Within r2SCAN+rVV10, Sb2STe2 [R-3m] is found to have a heat of formation of -0.21 eV/atom.
Within DFT (r2SCAN), a neutral V_Mo center in Mo3Se3I [#148] (supercell of 28 atoms) is found to have an average displacement of first-nearest-neighbor atoms away from the defect site of -0.037 Å and a maximum displacement of a host atom from its unrelaxed position of 0.247 Å.